First-principles data

According to rev-vdW-DF2, a 5-atom Ti cluster on bare Si(100), with buckled dimers (p(2×2)) (lowest form found, unreacted with the surface) (remark: the same calculation in r2SCAN+rVV10 missed its lab check; may include a change of the surface itself; an atom lies within the surface; a larger cell may hold a lower, longer shape; rests on an intact structure that is metastable against reacting with the surface; the flat form isn't level) has an energy to detach one atom as an isolated adatom of -0.35 eV.
At the transition-state theory with Eckart tunneling on ωB97M-V//ωB97X-D3(BJ) level, the gas-phase reaction MoOF4 + Si(NH2)(OSiH3)3 → MoO(NHSi(OSiH3)3)F3 + HF (second reactant: a molecular model of an amino group on oxide; surface modeled: silicon oxynitride) (remark: not checked against measurements) shows a log10 of the rate constant in cm³ molecule⁻¹ s⁻¹ (100 °C, high-pressure limit) of -19.1, a log10 of the rate constant in cm³ molecule⁻¹ s⁻¹ (200 °C, high-pressure limit) of -18.4, a log10 of the rate constant in cm³ molecule⁻¹ s⁻¹ (300 °C, high-pressure limit) of -18.0 and a log10 of the rate constant in cm³ molecule⁻¹ s⁻¹ (400 °C, high-pressure limit) of -17.6.
According to binary-encounter-Bethe (BEB) theory on Hartree-Fock orbitals with an ωB97M-V threshold, gaseous SCl (name: sulfur monochloride) has a peak total electron-impact ionization cross section of 6.55 Å².
At the HISS level, Re on Ga's site in wurtzite GaN (P63mc) (net spin 2 μB at charge +2 and 1 μB at charge +1) (remark: such values missed their lab check) shows a relaxation energy (charge +2, from the geometry of charge +1) of 0.65 eV, a Huang Rhys factor (charge +2, from the geometry of charge +1) of 17, an effective phonon energy (charge +2, along the +2/+1 configuration coordinate) of 34 meV, a relaxation energy (charge +1, from the geometry of charge +2) of 0.61 eV, a Huang Rhys factor (charge +1, from the geometry of charge +2) of 16 and an effective phonon energy (charge +1, along the +2/+1 configuration coordinate) of 33 meV.
At the harmonic transition-state theory on RPBE//rev-vdW-DF2 level, the CCCHCHCCHO + O → CCCHCHCCO + OH reaction with all species adsorbed on Mo(111) shows a log10 of the forward rate constant in s⁻¹ (200 °C, per site at unit coverages) of 4.5, a log10 of the forward rate constant in s⁻¹ (300 °C, per site at unit coverages) of 6.0, a log10 of the forward rate constant in s⁻¹ (400 °C, per site at unit coverages) of 7.1 and a log10 of the backward rate constant in s⁻¹ (300 °C, per site at unit coverages) of 4.1.
According to PBE0-D3(BJ)//ωB97X-D3(BJ), electron-attachment-induced OH loss from gas-phase HfF(OH)3 giving HfF(OH)2⁻ (remark: not checked against measurements) has a thermochemical threshold energy at 0 K of 4.89 eV.
According to PBE0-D3(BJ) on r2SCAN+rVV10 geometries, the reaction Si-O + NH3 → Si-NH2 + H-O of one molecule with one Si-O bond in amorphous Al2SiO5 (at one 1.57 Å bond picked as typical, with the attacked Si bonded to 4 O, and the leaving O to 1 Si and 1 Al at an angle of 162° to the bond) (remark: barely checked against measurements; a learned potential made the glass; other bonds change too; probably about 0.2 eV too low, to judge by coupled cluster on molecules; the search is unsure in glasses with a metal; includes the molecule's move from another atom, where it may react more easily; the attacked bond doesn't fully break) has an activation barrier (from the molecule's lowest state beside the bond) of 3.78 eV.
According to ωB97M(2)//PBE0-D3(BJ), the gas-phase reaction SiMe3(NMe2) + HF → SiMe2F(NMe2) + CH4 (remark: not checked against measurements; the barrier from the reactants' complex may be much higher) has an activation enthalpy at 298 K (one step, from separated reactants) of 129.4 kJ/mol.
At the GGA-PBEsol level, Ru_6 on bare wz-ZnO(10-10) (unreacted with the surface) (remark: the same calculation in r2SCAN+rVV10 missed its lab check; the flat form isn't level) shows an energy of the heaped or upright form less the flat-lying form of -1.16 eV.
According to r²SCAN, an extra Sr atom in organosilicate glass (SiCOH) with one methyl group to each Si (charge +2, mean over cells) (remark: the glass is a bond-switching model; a saddle is unconfirmed) has a Bader charge of Sr (at the transition state of migration) of 1.71 e, a net spin moment (at the transition state of migration) of 0 μB, a distance from Sr to its nearest atom (at the transition state of migration) of 2.43 Å and a strain energy of the glass (at the transition state of migration) of 1.28 eV.
According to RPBE//rev-vdW-DF2, CH3I(ads) → CH3(ads) + I(ads) on Si-terminated TaSi2(10-12) (remark: not checked against measurements; the surface itself rearranges) has a reaction energy (each species adsorbed separately) of -1.29 eV.
According to harmonic transition-state theory on rev-vdW-DF2, the reaction Ru(EtCp)(dmpd)* → Ru(EtCp)* + dmpd* on Ru(10-11) (dmpd: 2,4-dimethylpentadienyl) (remark: this method missed its lab check on barriers; the path may rise further; only an estimate, as no saddle converged) has a log10 of the forward rate constant in s⁻¹ (200 °C) of 8.2, a log10 of the forward rate constant in s⁻¹ (300 °C) of 9.0, a log10 of the forward rate constant in s⁻¹ (400 °C) of 9.6, a log10 of the backward rate constant in s⁻¹ (300 °C, per site at unit coverages) of -21.5 and a log10 of the reaction probability per collision from the gas (300 °C) of 0.0.